Computed values

compound, space group, case, theory, average distance from each atom to its closest neighbor [Å], height difference between the highest and lowest nuclei in the film [Å], shortest interatomic distance d_min [Å]
Ta-Mo compound Ta5Mo2, R-3m, "(0001) slab, 19.5 Å thick", r2SCAN, 2.703, 18.20, 2.611